First-principles data

amorphous HfO<sub>2</sub> with 6.7 OH per 100 Å² of surface, RuO4 adsorbed, at a gas pressure of 10 Pa, in a 1.19 nm² simulation cell | transition-state theory on HSE06-D3(BJ)//r²SCAN+rVV10 (remark: not checked against measurements; a structure isn't fully relaxed; one patch of a glass that a learned potential made) | log10 of the equilibrium fractional coverage of the molecular (non-dissociated) precursor state at 250 °C, ignoring its reactions -5.3
amorphous TiO<sub>2</sub> with 4.1 OH per 100 Å² of surface, tricarbonyl(trimethylenemethane)ruthenium adsorbed on a full inhibitor layer of trimethoxy(propyl)silane (bound by Si(nPr)(OMe)3 + H* → SiC5H13O2* + CH4O; 2.0 per nm²), at a gas pressure of 10 Pa, in a 1.46 nm² simulation cell | transition-state theory on HSE06-D3(BJ)//r²SCAN+rVV10 (remark: not checked against measurements; one patch of a glass that a learned potential made; with estimated vibrations) | log10 of the equilibrium fractional coverage of the molecular (non-dissociated) precursor state at 250 °C, ignoring its reactions -7.7
amorphous Al2O3 with 7.2 OH per nm², HfCl4 adsorbed on a full inhibitor layer of (dimethylamino)trimethylsilane (bound by SiMe3(NMe2) + H* → SiC3H9* + C2H7N; 2.7 per nm²), less one molecule per cell,, 1.11 nm² cell, gas at 10 Pa | transition-state theory on HSE06-D3(BJ)//r²SCAN+rVV10 (remark: not checked against measurements; one patch of a glass that a learned potential made; the slab has a lower form; with estimated vibrations) | log10 of the equilibrium fractional coverage of the molecular (non-dissociated) precursor state at 250 °C, ignoring its reactions 0.0
amorphous SiO<sub>2</sub> with 4.1 OH per 100 Å² of surface, NH3 adsorbed on a full inhibitor layer of bis(dimethylamino)dimethylsilane (bound by SiMe2(NMe2)2 + H* → SiC4H12N* + C2H7N; 2.1 per nm²), at a gas pressure of 10 Pa, in a 1.45 nm² simulation cell | transition-state theory on ωB97M-V//r²SCAN+rVV10 (remark: r2SCAN+rVV10 missed its lab check on layers' densities and losses; one patch of a glass that a learned potential made; the slab has a lower form) | log10 of the equilibrium fractional coverage of the molecular (non-dissociated) precursor state at 250 °C, ignoring its reactions -8.6
clean Cu(111), (cyclopentadienyl)tris(dimethylamido)hafnium adsorbed on a full inhibitor layer of 1-octanethiol (bound by OctSH → C8H17S* + ½ H2; 6.1 per nm²), at a gas pressure of 10 Pa, in a 1.48 nm² simulation cell | transition-state theory on optB88-vdW//r²SCAN+rVV10 (remark: not checked against measurements; with estimated vibrations) | log10 of the equilibrium fractional coverage of the molecular (non-dissociated) precursor state at 250 °C, ignoring its reactions -9.2
bare W(110), HfCl4 adsorbed on a full inhibitor layer of 1-hexyne (bound by BuCCH → C6H9* + ½ H2; 5.4 per nm²), 1.48 nm² cell, gas at 10 Pa | transition-state theory on optB88-vdW//r²SCAN+rVV10 (remark: not checked against measurements; with estimated vibrations) | log10 of the equilibrium fractional coverage of the molecular (non-dissociated) precursor state at 250 °C, ignoring its reactions -8.1
a-Si<sub>3</sub>N<sub>4</sub> with 4.3 NH<sub>2</sub>/nm² and 4.3 NH/nm², hexafluoroacetylacetone (enol) adsorbed, at a gas pressure of 10 Pa, in a 1.16 nm² simulation cell | transition-state theory on HSE06-D3(BJ)//r²SCAN+rVV10 (remark: not checked against measurements; one patch of a glass that a learned potential made; the slab has a lower form) | log10 of the equilibrium fractional coverage of the molecular (non-dissociated) precursor state at 250 °C, ignoring its reactions -7.7
bare Ru(0001), thiophene adsorbed, 1.01 nm² cell, gas at 10 Pa | transition-state theory on optB88-vdW//r²SCAN+rVV10 (remark: not checked against measurements) | log10 of the equilibrium fractional coverage of the molecular (non-dissociated) precursor state at 250 °C, ignoring its reactions 0.0